Computed values

r²SCAN gives an In atom (with a share of the trapped electrons; neighbours O at 2.09, 2.13, 2.21 and 2.22 Å; nearest metal In at 2.84 Å; 2.54 Å from the defect) at interstitial H (charge -1; as a hydroxyl; nearest metals Ga at 2.4 Å, In at 2.5 Å, In at 2.6 Å, Zn at 2.7 Å and In at 3.0 Å) in amorphous In-Ga-Zn oxide (In:Ga:Zn = 2:1:1) (remark: not checked against measurements; a learned potential made the glass; it may ionize in a larger cell; metals trap two of the electrons, and in HSE06 such forms are almost never as stable as charge +1; without the cell's charged background, about 0.2 eV higher per unit of positive charge; with the core hole its sign may differ) an In 1s XPS binding energy shift (initial-state approximation) referenced to the mean of all In sites in the defect-free film of 0.43 eV and an In 1s binding energy shift without final-state effects, relative to the same atom in the absence of the defect of 0.43 eV. HSE06 on r²SCAN geometries predicts that a Ga atom (bonded to 4 O; 3.19 Å from the defect) at an O vacancy holding one H (charge +1; as H on metal; the missing O was bonded to 2 Ga and 1 Zn; nearest metals Ga at 1.8 Å, Zn at 2.0 Å, Ga at 2.5 Å, Zn at 3.1 Å and Ga at 3.3 Å) in a-GaZnO (Ga:Zn = 2:1) (remark: such values missed their lab check; a learned potential made the glass) has a ⁷¹Ga quadrupolar coupling constant C_Q of -15.8 MHz. scalar-relativistic CCSD(T) predicts that the isolated neutral B–C diatomic system (lowest electronic state found, relative to the separated-atom limit) (remark: not checked against measurements) has a V(r = 0.6 Å) of 59.68 eV, a V(r = 0.7 Å) of 36.54 eV, a V(r = 0.9 Å) of 10.16 eV, a V(r = 1 Å) of 3.849 eV, a V(r = 1.1 Å) of -0.155 eV and a V(r = 1.2 Å) of -2.201 eV. HSE06 gives a La atom occupying a Ta lattice site (LaTa) in B-Ta2O5 (remark: the carriers may be the host's own; a charge may not be stable; a further charge may be stable) a most positive stable charge state of 4 e. r²SCAN+rVV10 on rev-vdW-DF2 geometries predicts that an ordered monolayer of the sulfonic acid C4H10O3S (R-SO3H → RSO3* + H*, R = butyl, H* on a surface anion) on bare m-HfO2(001) surface (surface density 2.53 molecules per nm², 2 in each cell) (remark: this kind of calculation missed its lab check; such changes were mostly too negative; includes a rearrangement of the surface) has a work function change upon coating (vacuum level shift, no band bending) of -1.42 eV. r²SCAN gives an O atom (bonded to 2 In and 2 Zn; 3.22 Å from the defect) at an O vacancy holding one H (charge -1; as H on metal; the missing O was bonded to 2 In, 1 Ga and 1 Zn; nearest metals In at 2.0 Å, Zn at 2.0 Å, Ga at 2.5 Å, In at 2.6 Å and Zn at 3.1 Å) in a-InGaZnO (In:Ga:Zn = 1:3:6) (remark: not checked against measurements; a learned potential made the glass; the structure isn't a minimum in HSE06; metals trap two of the electrons, and in HSE06 such forms are almost never as stable as charge +1; includes a lasting rearrangement of the glass; without the cell's charged background, about 0.2 eV higher per unit of positive charge; with the core hole its sign may differ) an O 1s XPS binding energy shift (initial-state approximation) referenced to the mean of all O sites in the defect-free film of 0.10 eV and an O 1s binding energy shift without final-state effects, relative to the same atom in the absence of the defect of -0.20 eV. B3LYP-D4/C-PCM predicts that the intermediate in the aqueous cleavage of the Si-O bond of SiH(OH)2-OSiH3 (a cluster model of hydrogen silsesquioxane) by HF2⁻ (3 further explicit waters, etchant at 1 mol/L, associative path; at this point: adduct) has a r(Si–O_leaving) of 1.771 angstrom, a Si–F distance to the incoming group of 1.760 angstrom and a ∠(new bond, bond to LG) of 180 °. r²SCAN+rVV10 predicts that In_Bi in free-standing monolayer BiOCl (remark: one charge is never the lowest in HSE06 (negative U); such values missed their lab check) has a (0/-) acceptor level above the valence band of 3.04 eV, a (0/-) acceptor level below the conduction band of 0.16 eV, a position of the 0/-1 defect transition level relative to E_vac of -4.67 eV, a (-/2-) double acceptor level above the valence band of 2.90 eV, a (-/2-) double acceptor level below the conduction band of 0.30 eV and a position of the -1/-2 defect transition level relative to E_vac of -4.81 eV. r²SCAN on rescaled RPBE geometries gives H trapped at a vacancy in Ni (space group Fm-3m) (ferromagnetic) (remark: not checked against measurements; this functional tends to overestimate metals' moments) a base-10 logarithm of the number of vacancies per host atom needed to bind half of the hydrogen atoms at 100 °C of -5.3, a base-10 logarithm of the number of vacancies per host atom needed to bind half of the hydrogen atoms at 400 °C of -3.4 and a base-10 logarithm of the number of vacancies per host atom needed to bind half of the hydrogen atoms at 800 °C of -2.4. optB88-vdW//r²SCAN+rVV10 predicts that the reaction N-H* + Ru(cymene)(chd) → N-Ru(cymene)(chd·H)* (Ru(cymene)(chd) = (1,3-cyclohexadiene)(p-cymene)ruthenium) on (3 NH2 + 1 NH3) per 4 top Al atoms on AlN(0001) (1.00 nm² of surface per supercell) (remark: not checked against measurements; includes a surface proton's move; the polar slab has an unscreened field) has a reaction energy from the separated reactants to the adsorbed products, with the surface annealed of 0.09 eV. binary-encounter-Bethe (BEB) theory on Hartree-Fock orbitals with an ωB97M-V threshold predicts that gaseous BH(OH2) (name: aquahydridoboron) (remark: not checked against measurements; a structure keeps a stray imaginary mode) has a 50 eV total electron ionisation (EI) cross-section of 5.67 Å², a 70 eV total electron ionisation (EI) cross-section of 5.73 Å², a 100 eV total electron ionisation (EI) cross-section of 5.41 Å², a 200 eV total electron ionisation (EI) cross-section of 4.16 Å², a 500 eV total electron ionisation (EI) cross-section of 2.41 Å² and a 1000 eV total electron ionisation (EI) cross-section of 1.46 Å². ωB97M-V/SMD//B3LYP-D4 with 12 explicit outer waters predicts that the aqueous equilibrium [Ga(H2O)6]³⁺ + NH3 ⇌ [Ga(NH3)(H2O)5]³⁺ + H2O (remark: this method missed its lab check; the method's mean absolute error on like measurements is 1.8 log units) has a base-10 logarithm of the binding constant K at 25 °C of 4.5 and a standard Gibbs free energy change for the reaction at 25 °C of -25.7 kJ/mol. binary-encounter-Bethe (BEB) theory on Hartree-Fock orbitals with an ωB97M-V threshold gives gaseous Y(iPr-fmd) (name: (N,N'-diisopropylformamidinato)yttrium) (remark: not checked against measurements; Hartree-Fock's electronic state may differ from DFT's) a 8 eV total electron ionisation (EI) cross-section of 3.64 Å², a 10 eV total electron ionisation (EI) cross-section of 5.41 Å², a 12 eV total electron ionisation (EI) cross-section of 6.79 Å², a 15 eV total electron ionisation (EI) cross-section of 9.01 Å², a 20 eV total electron ionisation (EI) cross-section of 14.0 Å² and a 30 eV total electron ionisation (EI) cross-section of 21.0 Å². scalar-relativistic CCSD(T) predicts that the isolated neutral S–I diatomic system (lowest-lying state found, central collision (b = 0), energy in the centre-of-mass frame) (remark: not checked against measurements) has a closest-approach distance at 1000 eV of 0.584 angstrom. r²SCAN+rVV10 predicts that a free-standing (001) film of 6 cation layers cut from polar orthorhombic (Pca21) Hf0.5Zr0.5O2 (polar axis c, Hf and Zr in alternate planes, bare, faces named by its polarization as cut) (remark: not checked against measurements; the film left that phase as it relaxed, and what it became depends on the search) has an average cation Bader charge in cation layer 1 (counted from the positive polar surface) of 2.59 e, an average cation Bader charge in cation layer 2 (counted from the positive polar surface) of 2.64 e, an average cation Bader charge in cation layer 3 (counted from the positive polar surface) of 2.66 e, an average cation Bader charge in cation layer 4 (counted from the positive polar surface) of 2.66 e, an average cation Bader charge in cation layer 5 (counted from the positive polar surface) of 2.66 e and an average cation Bader charge in cation layer 6 (counted from the positive polar surface) of 2.60 e. PBE0-D3(BJ)//ωB97X-D3(BJ) gives the gas-phase dissociative ionization e⁻ + HOCl → OH⁺ + Cl + 2 e⁻ (remark: not checked against measurements) a thermodynamic energy threshold E_thr at 0 K of 15.27 eV. r²SCAN+rVV10//rev-vdW-DF2 gives MoCl4 (space group #162) (remark: has imaginary modes; open d shells are described poorly without a U; only collinear orders in a small cell were searched) a total magnetic moment per formula unit of 0.00 μ_B and a highest magnetic moment on any atom of 1.19 μ_B. PBEsol on HSE06 geometries gives a Zn-on-Ga antisite adjacent to a Zn-on-Ga antisite (ZnGa–ZnGa) in InGaZnO4 (space group #10) (Ga and Zn ordered in rows, charge 0, spin 1, about C2h symmetry, nucleus: In with 6 O at 2.16 to 2.21 Å, 3.27 Å from the atom with the most spin, mean of 2 alike) (remark: a mean over unlike nuclei or directions; not a gapped ground state in this method; the isotropic part lacks core polarization) an A_iso(¹¹⁵In) of -17.0 MHz and a ¹¹⁵In anisotropic HF coupling A_aniso (A∥ = A_iso + 2A_aniso) of -0.12 MHz. ωB97M-V//ωB97X-D3(BJ) predicts that the gas-phase dissociative ionization e⁻ + Ir(acac)(C2H4) → Ir(C2H4)⁺ + acac + 2 e⁻ (acac: acetylacetonato) (remark: not checked against measurements) has a thermodynamic energy threshold E_thr at 0 K of 11.11 eV. transition-state theory on r²SCAN+rVV10 gives (dimethylamino)trimethylsilane adsorbed on clean C54-TiSi2(001) (1.57 nm² of surface per supercell) (remark: not checked against measurements; includes a rearrangement of the surface; the slab has a lower form) an Arrhenius activation energy of molecular desorption at 250 °C of 1.10 eV, a log10 A (s⁻¹), molecular desorption, 250 °C of 19.2, a log10 of the first-order rate constant for molecular desorption in s⁻¹ at 150 °C of 6.1, a log10 of the first-order rate constant for molecular desorption in s⁻¹ at 250 °C of 8.6, a log10 of the first-order rate constant for molecular desorption in s⁻¹ at 350 °C of 10.3 and a log10 of the first-order rate constant for molecular desorption in s⁻¹ at 450 °C of 11.5. ωB97M-V/C-PCM//B3LYP-D4 predicts that the aqueous cleavage of the Si-O bond of Si(OH)2F-OSi(OH)3 (a cluster model of SiO2) by acetic acid (3 further explicit waters, etchant at 1 mol/L, associative path) (remark: this method missed its lab check) has a largest free energy barrier at 25 °C measured from the reactants or any preceding minimum of 78.0 kJ/mol and a log10 of the Eyring rate constant per bond (s⁻¹) at 25 °C and 1 M etchant of -0.9. r²SCAN+rVV10 gives a surface Cu atom (bonded to 8 Cu, and to O of the adsorbate; 0.1 Å above the adsorbate-free surface's top heavy atom) beside intact adsorbed EtOH on bare Cu(100) surface (at a coverage of 0.99/nm²) a shortest Cu–Cu bond length of 2.53 angstrom, a length of the longest copper–copper bond of 2.57 angstrom and a Cu–O(ads) bond length of 2.16 angstrom. CCSD(T)//ωB97X-D3(BJ) gives the gas-phase dissociative electron attachment e⁻ + FeCp → Fe⁻ + Cp (remark: not checked against measurements; a ground state's spin is unsure) a thermodynamic energy threshold E_thr at 0 K of 2.79 eV. B3LYP-D4/C-PCM with no outer waters predicts that aqueous [Cu(C4H4O4)(H2O)5] (octahedral, doublet, ligand bound by 1 carboxyl O; ligand, in any protonation state: succinate) has a harmonic frequency of the highest-energy normal mode of 3844 1/cm.